Computed values

Compound & Space group & System & Method & Remark & Result \\
\hline
Y3ScSi6Ge6 & Cm & - & r²SCAN+SOC & doubtful: it includes the strain energy of another functional's geometry & Y$_{2}$Si$_{3}$Ge$_{3}$–Sc$_{2}$Si$_{3}$Ge$_{3}$ mixing energy (C2/m endmembers as reference) 5.791 meV per atom \\
ordered Zr$_{0.5}$Ti$_{0.5}$Te$_{2}$ & P2/m & neutral antisite Te on the Ti sublattice, simulation box of 24 atoms & TM & - & electronic DOS in a window of about ±0.4 eV centered on the Fermi energy 0.412 states/eV per atom \\
Al$_{2}$RuMo$_{5}$ & P$\bar{4}$m2 & neutral antisite Al on the Ru sublattice, simulation box of 32 atoms & HSE06 & - & electronic DOS in a window of about ±0.4 eV centered on the Fermi energy 0.415 states/eV per atom \\
ordered Mg$_{0.25}$Cd$_{0.75}$Se & P$\bar{4}$3m & Bi-on-Se substitution, 1-in-16 replacement & r2SCAN & - & lattice parameter along the a axis 6.124 Å; average bond length at the dopant site (4 nearest neighbors) 2.824 Å; lattice volume change on a per-atom basis 1.876 % \\
K$_{3}$OBr & P4/mbm & (100) surface, 7.3 Å thick film & PBEsol & - & ionization potential (IP) 2.19 eV \\
Be$_{2}$FrBO$_{3}$F$_{2}$ & R32 & neutral Fr vacancy, simulation box of 36 atoms & r2SCAN & - & mean outward displacement of first-shell atoms from the defect site 0.064 Å; maximum host-atom displacement 0.068 Å \\
MoV$_{2}$Si & Ama2 & neutral Si vacancy, 32-atom supercell, elemental reference states & r²SCAN+SOC & - & energy of formation 5.45 eV \\
Pd3Bi2S2 & I213 & neutral Bi interstitial, 28-atom cell, from the pure elements & LDA & doubtful: it includes the strain energy of another functional's geometry & energy of formation 2.01 eV \\
SnNb$_{5}$ & Cmmm & (100) surface, 4.6 Å thick film & r²SCAN+SOC & doubtful: it includes the strain energy of another functional's geometry & E$_{surf}$ 1.98 J/m² \\
HfZrTa4 & F-43m & V substituting for Hf, 1 in 4 & MACE-MPA-0 (machine-learned potential) & - & ΔE$_{sub}$ 1.72 eV \\
ZnBaO$_{2}$ & Pna2$_{1}$ & (100) surface, 9.5 Å thick film & GAM & - & ionization potential (IP) 2.73 eV \\
ordered Hf$_{0.75}$Ti$_{0.25}$SSe & Cm & atomically thin sheet, 2-layer-thick film & rVV10 & - & cleavage energy 0.43 J/m² \\
OsSi & Pm-3m & neutral Si vacancy, 32-atom cell, Si-rich & PBEsol & doubtful & energy of formation 2.05 eV \\
zinc-blende Si$_{0.5}$Ge$_{0.5}$ & - & Au-on-Si substitution, x_Au = 12.5% & r2SCAN & - & lattice parameter along the a axis 5.574 Å; average bond length at the dopant site (4 nearest neighbors) 2.475 Å; lattice volume change on a per-atom basis 1.660 % \\
Pd$_{4}$CoFe$_{3}$ & C2/m & neutral antisite Pd on the Co sublattice, simulation box of 32 atoms & r2SCAN & - & electronic DOS in a window of about ±0.4 eV centered on the Fermi energy 0.596 states/eV per atom; spin polarisation near the Fermi level -58.09 %; total spin magnetic moment of the cell 50.4 μB; largest local magnetic moment (spin contribution) 3.375 μB \\
Hf$_{5}$Te$_{4}$ & I4/m & Y-on-Hf substitution (12-fold site), x_Y = 10% & PBEsol & - & electronic DOS in a window of about ±0.4 eV centered on the Fermi energy 0.602 states/eV per atom \\
InAl$_{3}$Mo$_{2}$Sc & Fmm2 & - & r2SCAN & - & avg. distance from In to its 9 NNs 2.828 Å \\
CrIr2Zn & P4/mmm & (110) surface, 7.7 Å film & r2SCAN & doubtful: it includes the strain energy of another functional's geometry & E$_{surf}$ 2.62 J/m² \\
Ti5GeSb2 & C2/c & Si substituting for Ge, 1 in 4 & PBEsol & - & ΔE$_{sub}$ -0.34 eV \\
Ga2BP3 & P3m1 & - & TM & doubtful: it includes the strain energy of another functional's geometry & heat of formation -0.15 eV atom⁻¹ \\
Na2PdS2 & Cmc21 & O substituting for S (5-fold site), 1 in 20 & MACE-MPA-0 (machine-learned potential) & - & ΔE$_{sub}$ -0.15 eV \\
1T-PdSe2 & P-3m1 & sheet, 3 layers & rVV10 & - & electronic DOS in a window of about ±0.2 eV centered on the Fermi energy 0.461 states/eV per atom \\
Fe3Al2Ge & P63/mmc & (10-10) surface, 8.4 Å film & HSE06 & - & electronic DOS in a window of about ±0.2 eV centered on the Fermi energy 0.296 states/eV per atom; spin polarisation near the Fermi level -18.74 %; largest local magnetic moment (spin contribution) 2.839 μB \\
Sn$_{4}$AuCo & P4/mmm & - & PBEsol & - & frequency of the lowest Γ-point optical mode (negative values denote imaginary frequencies) 61.46 cm^-1 \\